When K6Ir2O7 in C2/m is calculated with r2SCAN meta-GGA, the magnetic moment is 0.00 Bohr magnetons per atom.
We ran DFT (PBE) on silver tantalate (AgTaO3) in R3c and found that its magnetic moment is 0.00 Bohr magnetons per atom.
When HgMoF3 in Pm-3m is calculated with r2SCAN+U, the magnetic moment is 0.00 Bohr magnetons per atom.
When Tl2Cu3O4 in C2/m is calculated with r2SCAN+rVV10, the magnetic moment is 0.00 Bohr magnetons per atom.
We ran r2SCAN+rVV10 on MgTh2N3I in P-3m1 and found that its magnetic moment is 0.00 Bohr magnetons per atom.
We ran r2SCAN meta-GGA on KOH·2H2O in P4mm and found that its magnetic moment is 0.00 Bohr magnetons per atom.
We ran r2SCAN+rVV10 on K2Zr2S5 in C2/m and found that its magnetic moment is 0.00 Bohr magnetons per atom.
We ran r2SCAN meta-GGA on Th3NbAlSn4 in Cmcm and found that its magnetic moment is 0.00 Bohr magnetons per atom.
We ran r2SCAN meta-GGA on antifluorite dicalcium stannide and found that its magnetic moment is 0.00 Bohr magnetons per atom.
When ScV2B2C in Cmmm is calculated with r2SCAN meta-GGA, the magnetic moment is 0.00 Bohr magnetons per atom.
We ran r2SCAN+rVV10 on BaNbO2(OH)3 in P1 and found that its magnetic moment is 0.00 Bohr magnetons per atom.
When sodium chromium oxide (NaCrO2) in I-4 is calculated with r2SCAN meta-GGA, the magnetic moment is 0.75 Bohr magnetons per atom.
When Ca2Mg3In in P63/mmc is calculated with r2SCAN meta-GGA, the magnetic moment is 0.00 Bohr magnetons per atom.
We ran r2SCAN+U on NaMnF4 in P21/c (remark: the magnetic order is undecided) and found that its magnetic moment is 0.67 Bohr magnetons per atom.
We ran r2SCAN meta-GGA on Pb2SnF6 in Fmm2 and found that its magnetic moment is 0.00 Bohr magnetons per atom.
We ran r2SCAN+rVV10 on Ba2SrBN3 in P4/mmm and found that its magnetic moment is 0.00 Bohr magnetons per atom.
When CaPtSi in P2_13 is calculated with DFT (PBE), the magnetic moment is 0.00 Bohr magnetons per atom.
When yttrium manganate (YMnO3) in P6_3cm is calculated with r2SCAN meta-GGA (remark: the magnetic order is undecided), the magnetic moment is 0.27 Bohr magnetons per atom. Experiment gives YMnO3 (hexagonal, P63cm) a saturation moment per atom of 0.04 μB (in a saturating field, average per Mn over oxygen-deficient strained film on Al2O3 with coexisting ferromagnetic and antiferromagnetic regions, SQUID magnetometry).
We ran r2SCAN meta-GGA on Ba2Mn2CuGaP4 in P4_2/nmc and found that its magnetic moment is 0.00 Bohr magnetons per atom.
When KCaSb in F-43m is calculated with r2SCANh, the magnetic moment is 0.00 Bohr magnetons per atom.
We ran r2SCAN meta-GGA on AuTaS2 in P6_3/mmc and found that its magnetic moment is 0.00 Bohr magnetons per atom.
When CsSnAs in P6_3mc is calculated with optB86b-vdW, the magnetic moment is 0.00 Bohr magnetons per atom.
We ran r2SCAN meta-GGA on Cs5Au7As4 in P-3m1 and found that its magnetic moment is 0.00 Bohr magnetons per atom.
We ran DFT (PBE) on Fe5Sc3O12 in P1 and found that its magnetic moment is 0.75 Bohr magnetons per atom.
We ran DFT (PBE) on WOsB4 in Pmma and found that its magnetic moment is 0.00 Bohr magnetons per atom.
When Sr4MnO5 in Pmmm is calculated with r2SCAN meta-GGA (remark: the magnetic order is undecided), the magnetic moment is 0.00 Bohr magnetons per atom.
We ran r2SCAN meta-GGA on BiGaO3 in R3c and found that its magnetic moment is 0.00 Bohr magnetons per atom.
When La2NiAs2 in Ibam is calculated with DFT (PBE), the magnetic moment is 0.00 Bohr magnetons per atom.
When barium cadmium tantalate (Ba3CdTa2O9) in P-3m1 is calculated with r2SCAN meta-GGA, the magnetic moment is 0.00 Bohr magnetons per atom.
When NbOBr3 in P-421m is calculated with r2SCAN+rVV10, the magnetic moment is 0.00 Bohr magnetons per atom.
When BaLaCrO4 in I4mm is calculated with r2SCAN+U, the magnetic moment is 0.00 Bohr magnetons per atom.
When Ca4TiN4 in P-1 is calculated with HSE06 hybrid DFT, the magnetic moment is 0.00 Bohr magnetons per atom.